Simulation summary

crystal & symmetry & functional & result \\
\hline
Na₂GeSnO₄ & P6̄m2, hexagonal & MACE-MPA-0 (machine-learned potential) & elastic constant C11 51.57 GPa; elastic constant C12 161.2 GPa; elastic constant C13 32.23 GPa; elastic constant C33 151.8 GPa; elastic constant C44 45.43 GPa \\
InAgO & F4̄3m, cubic & PBE & elastic constant C11 106.0 GPa; elastic constant C12 58.43 GPa; elastic constant C44 -28.53 GPa \\
AlNbO₄ & P4̄m2, tetragonal & MACE-MPA-0 (machine-learned potential) & elastic constant C11 332.0 GPa; elastic constant C12 256.9 GPa; elastic constant C13 78.19 GPa; elastic constant C33 265.1 GPa; elastic constant C44 -423.4 GPa \\
Zr3Sn3N8 & R3 & PET-OMAD-S (machine-learned potential) & elastic constant C11 137.7 GPa; elastic constant C12 69.53 GPa; elastic constant C13 63.16 GPa; elastic constant C33 157.0 GPa; elastic constant C44 20.25 GPa \\